Simulation summary

Compound, Space group, Method, Remark, Enthalpy of mixing ΔH_mix from the Pnma end members HfGe and HfSi [meV atom⁻¹]
Hf4Si3Ge, Pm, DFT-LDA, doubtful: it includes the strain energy of another functional's geometry, 5.165